1. NH2 adsorption on clean P4_2/mnm GeO2(110), coverage 0.93 per nm², intact: ωB97M-V//r2SCAN+rVV10 (remark: not checked against measurements; depends on the slab's thickness) energy of adsorption, negative when adsorption is favorable -1.64 eV